- monoclinic HfO2(-111) ALD starting surface with 2.3 terminal hydroxyls and 2.3 bridging hydroxyls (OH) per nm², reaction Cr(CO)6 → Cr(CO)5* + CO (neutral ligand's displacement), lateral cell area of 1.31 nm²: rev-vdW-DF2//r²SCAN+rVV10 (remark: not checked against measurements; a more strongly bound state lies off this path; the barrier may be largely the molecule's release from another site) ΔE‡ (from the adsorbed state) 1.56 eV, overall energy barrier including desorption (largest rise from any state to a later one) 1.56 eV